Formula & Space group & Case & Method & Result \\
\hline
HfMoPb2S4 & P-6m2 & neutral Hf monovacancy, 32-atom cell & GGA-PBEsol & near-Fermi-level density of states (DOS, window half-width ≈ 0.4 eV) 0.390 states/eV per atom \\
Ta6CN2 & P312 & - & LDA (VWN) & near-Fermi-level density of states (DOS, window half-width ≈ 0.4 eV) 0.309 states/eV per atom \\
TaNbGa6 & P4/mmm & - & r²SCAN & near-Fermi-level density of states (DOS, window half-width ≈ 0.4 eV) 0.175 states/eV per atom \\
Mg2AuZnSn2 & R3m & Mn substituting for Mg (4-fold site), 1 in 8 & GGA-PBE & near-Fermi-level density of states (DOS, window half-width ≈ 0.4 eV) 0.281 states/eV per atom; spin polarization around the Fermi energy 11.16 %; net spin magnetic moment per cell 3.945 μ_B; largest local magnetic moment (spin contribution) 4.136 μ_B \\